Simulation summary

| crystal | system | functional | shortest centre–ligand Pd–N bond length [Å] | longest Pd–N distance from central atom to ligand [Å] | intrinsic atomic orbital charge on the central Pd [e] | QTAIM atomic charge q(Pd) at the central atom [e] |
|---|---|---|---|---|---|---|
| gaseous Pd(triaz)2 | triaz: 1,3-diisopropyltriazenido | PBE0-D3(BJ) | 2.012 | 2.042 | 0.61 | 0.76 |